Simulation summary

Compound & Space group & Case & Method & Remark & net magnetic moment μ [μB per atom] \\
\hline
Be$_3$Fe & P4/mmm, #123 & -1.6% uniaxial strain along [110] & r2SCAN-L & not the ground state; doubtful: it relaxed to a cell whose proportions differ from the given one's by over 8% & 0.00 \\